Computed values

purple gold (AuAl2), Sc replacing Au, sublattice concentration 1/16
functional: r2SCAN+SOC
remark: doubtful
substitutional energy: 3.05 eV

scandium cobalt platinum silicide Sc2CoPt3Si4 [P-4m2, no. 115], Ga replacing Si (site 3 of 3), sublattice concentration 1/16
functional: PBEsol
substitutional energy: 0.97 eV

Zr3Nb2CN4 [Cm, no. 8], W replacing Nb (next to 3 C and 3 N), sublattice concentration 1/6
functional: HSE06
remark: doubtful: it includes the strain energy of another functional's geometry
substitutional energy: 1.94 eV

Ta2NbMoC3 [R3m], Mn substituting for Ta (3-fold site), 1 in 8
functional: HSE06
substitutional energy: 0.65 eV

intermetallic Pd3Cu7 [P-1, no. 2], Ag replacing Pd (next to 12 Cu), sublattice concentration 1/9
functional: PET-OMat-S (machine-learned potential)
substitutional energy: 0.61 eV

scandium hafnium nitride Sc5Hf3N8 [R-3m, no. 166], P replacing N (next to 3 Hf and 3 Sc), sublattice concentration 1/16
functional: TM
remark: doubtful: it includes the strain energy of another functional's geometry
substitutional energy: 3.56 eV

H4CrO2Cl2 [C2/m], S substituting for O, 1 in 6
functional: PBEsol
remark: not the ground state; doubtful: the cell's symmetry or starting geometry may have kept it from a lower structure
substitutional energy: 3.31 eV

ScTiCu4GaAl [P4/mmm, no. 123], Zn replacing Cu, sublattice concentration 1/16
functional: r2SCAN
substitutional energy: 0.28 eV

intermetallic TaIr2Cu [I4/mmm, no. 139], Ru replacing Ir, sublattice concentration 1/16
functional: PBEsol
substitutional energy: 0.80 eV

Ge3Te4 [R-3m, no. 166], Sn replacing Ge (site 1 of 2), sublattice concentration 1/12
functional: r2SCAN+rVV10
remark: doubtful
substitutional energy: -0.47 eV

TaCoNiAl [F-43m], Zr substituting for Ta, 1 in 8
functional: r2SCAN
remark: doubtful: it includes the strain energy of another functional's geometry
substitutional energy: -1.85 eV

Ga7P2As3Sb2 [P1, no. 1], Be replacing Ga (site 7 of 7), sublattice concentration 1/14
functional: PBEsol+D3(BJ)
remark: doubtful: it includes the strain energy of another functional's geometry
substitutional energy: 0.42 eV

Ga2TeS [Cm], Zn substituting for Ga (site 1 of 6), 1 in 18
functional: PET-OMat-S+D3(BJ) (machine-learned potential)
substitutional energy: 0.32 eV

2H-tantalum disulfide, Pb replacing Ta, sublattice concentration 1/8
functional: rev-vdW-DF2
remark: doubtful: it includes the strain energy of another functional's geometry
substitutional energy: 5.73 eV

indium gallium sulfide InGaS3 [P6_1, no. 169], Ge replacing Ga, sublattice concentration 1/6
functional: r2SCAN
substitutional energy: 2.35 eV

IrSnSe [P21/c], As substituting for Sn, 1 in 12
functional: PET-OMAD-S (machine-learned potential)
substitutional energy: 0.27 eV

ordered SrAu2Ga1.5Al0.5 [C222, no. 21], Ag replacing Au (site 3 of 3), sublattice concentration 1/12
functional: PBEsol
substitutional energy: 0.95 eV

SiC [P3m1], Te substituting for Si (site 4 of 5), 1 in 20
functional: r2SCAN
substitutional energy: 7.66 eV

α-PbO2-type titanium dioxide, Rh replacing Ti, sublattice concentration 1/8
functional: SevenNet-l3i5+D3(BJ) (machine-learned potential)
substitutional energy: 7.38 eV

TiPd6In [P4/mmm], Nb substituting for Ti, 1 in 4
functional: WC
remark: doubtful: it includes the strain energy of another functional's geometry
substitutional energy: 0.61 eV

intermetallic TiZnIn2 [P4/mmm, no. 123], Cd replacing Zn, sublattice concentration 1/8
functional: optB88-vdW
remark: doubtful: it includes the strain energy of another functional's geometry
substitutional energy: 0.24 eV

Bi2Se3O10 [C2/c, no. 15], In replacing Bi, sublattice concentration 1/4
functional: r2SCAN
substitutional energy: -0.37 eV

eulytite (bismuth orthosilicate), Se replacing Si, sublattice concentration 1/6
functional: revTPSS
remark: doubtful: it includes the strain energy of another functional's geometry
substitutional energy: 7.69 eV

strontium ruthenium rhodium phosphide SrRuRhP2 [I-4m2, no. 119], Zr replacing Sr, sublattice concentration 1/5
functional: r2SCAN+SOC
remark: doubtful: it includes the strain energy of another functional's geometry
substitutional energy: 2.45 eV